Within r2SCAN, Ga2Ni (space group Im-3m, no. 229) is found to have a density of 7.71 g/cm³, a signed distance to the hull of all other phases (positive above) of 111 meV/atom, an energy of cohesion of 3.70 eV per atom and a density of states at the Fermi level of 0.31 per eV per atom.
BiAs3O9 (space group P-3m1, no. 164) was studied in r2SCAN, where its density equals 6.07 g/cm³, its signed distance to the hull of all other phases (positive above) equals 11 meV/atom and its energy of cohesion equals 4.10 eV per atom.
TiZrGeSi3 (space group Pmma, no. 51) was studied in r2SCAN, where its density equals 5.17 g/cm³, its signed distance to the hull of all other phases (positive above) equals 35 meV/atom, its energy of cohesion equals 5.27 eV per atom and its density of states at the Fermi level equals 0.25 per eV per atom.
CaGeB2O6 (space group R-3c, no. 167) was studied in r2SCAN, where its density equals 3.80 g/cm³, its signed distance to the hull of all other phases (positive above) equals 11 meV/atom and its energy of cohesion equals 6.13 eV per atom.
Pd4Ni (space group I4/mmm, no. 139) was studied in r2SCAN, where its density equals 11.36 g/cm³, its signed distance to the hull of all other phases (positive above) equals 2 meV/atom, its energy of cohesion equals 4.23 eV per atom and its density of states at the Fermi level equals 0.95 per eV per atom.
WFe39Co2Si12As4 (space group Cmm2) was studied in r2SCAN, where its density equals 7.39 g/cm³, its signed distance to the hull of all other phases (positive above) equals 52 meV/atom, its energy of cohesion equals 4.76 eV per atom and its density of states at the Fermi level equals 0.60 per eV per atom.
Within r2SCAN+rVV10, V2Ga3AgO10 (space group R-3m, no. 166) is found to have a density of 5.00 g/cm³ and an energy of cohesion of 5.21 eV per atom.
Within r2SCAN+rVV10, V2SnBr6 (space group P-1, no. 2) is found to have a density of 4.46 g/cm³ and an energy of cohesion of 3.52 eV per atom.
Within r2SCAN, Ag2ZnF4 (space group Pbca) is found to have a density of 6.29 g/cm³, a signed distance to the hull of all other phases (positive above) of 21 meV/atom and an energy of cohesion of 3.29 eV per atom.
Within r2SCANh, Cu16B16OSe31 (space group P2, no. 3) is found to have a density of 5.66 g/cm³ and a signed distance to the hull of all other phases (positive above) of 37 meV/atom.
CuMg2 (space group Fddd, no. 70) was studied in r2SCAN, where its density equals 3.50 g/cm³, its signed distance to the hull of all other phases (positive above) equals -32 meV/atom, its energy of cohesion equals 2.53 eV per atom and its density of states at the Fermi level equals 0.28 per eV per atom.
Within r2SCAN, Fe3Co7 (space group P4/mmm) is found to have a density of 8.58 g/cm³, a signed distance to the hull of all other phases (positive above) of 12 meV/atom, an energy of cohesion of 4.83 eV per atom and a density of states at the Fermi level of 0.78 per eV per atom.
Tb2CdTe4 (space group Fd-3m) was studied in r2SCAN, where its density equals 6.23 g/cm³ and its signed distance to the hull of all other phases (positive above) equals 21 meV/atom.
Within r2SCAN+rVV10, MoGa6Al7Sb7As7 (space group R3) is found to have a density of 4.75 g/cm³, a signed distance to the hull of all other phases (positive above) of 187 meV/atom, an energy of cohesion of 3.47 eV per atom and a density of states at the Fermi level of 0.09 per eV per atom.
Within r2SCAN, Ta4Ag3LiO12 (space group R3, no. 146) is found to have a density of 8.71 g/cm³, a signed distance to the hull of all other phases (positive above) of 18 meV/atom and an energy of cohesion of 6.20 eV per atom.
Rh2BaSb2 (space group I4/mmm, no. 139) was studied in r2SCAN+rVV10, where its density equals 7.95 g/cm³, its signed distance to the hull of all other phases (positive above) equals 45 meV/atom, its energy of cohesion equals 4.66 eV per atom and its density of states at the Fermi level equals 0.68 per eV per atom.